According to HSE06 hybrid DFT, Cs₂KInH₄ (Cm, monoclinic) has an energy of formation of -0.16 eV/atom. According to PET-OMat-S (machine-learned potential), Sc3RhGaAl2SnGe (Ima2) has an energy of formation of -0.75 eV/atom. At the r2SCAN meta-GGA level, Ba₃InO (Pm3̄m, cubic) shows an energy of formation of -1.42 eV/atom. At the DFT-LDA level, ReSSe (Pm, monoclinic) (remark: doubtful: it includes the strain energy of another functional's geometry) shows an energy of formation of -0.40 eV/atom. According to rVV10, NbW₂S₃Te₂Se (Cm, monoclinic) has an energy of formation of -0.60 eV/atom. At the LAK level, W2AuAl (I4/mmm) shows an energy of formation of 0.27 eV/atom. According to DFT (PBEsol), Sr₃Ga₂S₆ (I4/mmm, tetragonal) has an energy of formation of -1.39 eV/atom. At the SevenNet-0 (machine-learned potential) level, strontium hexafluoroplumbate(IV) (R3̄, rhombohedral) shows an energy of formation of -2.68 eV/atom. According to r2SCAN meta-GGA, La₃Y₂GaO₉ (P3m1, trigonal) has an energy of formation of -3.34 eV/atom. At the r2SCAN meta-GGA level, LuCuO3 (Pm-3m) shows an energy of formation of -1.97 eV/atom. According to optB86b-vdW, Ag4Sn (C2/m) (remark: doubtful: it includes the strain energy of another functional's geometry) has an energy of formation of -0.02 eV/atom. At the DFT (PBEsol) level, InBi2Te4 (Pbam) shows an energy of formation of -0.14 eV/atom. According to r2SCAN meta-GGA, Ti₂VAu (Ama2, orthorhombic) has an energy of formation of -0.30 eV/atom. At the r2SCAN meta-GGA level, Zr₅BSn₃ (P6₃/mcm, hexagonal) shows an energy of formation of -0.75 eV/atom. According to TPSS, YGaSe3 (Pnma) (remark: doubtful: it includes the strain energy of another functional's geometry) has an energy of formation of -1.20 eV/atom. At the r2SCAN meta-GGA level, Ti2FeIr2CoAl2 (P-4m2) (remark: doubtful: it includes the strain energy of another functional's geometry) shows an energy of formation of -0.87 eV/atom.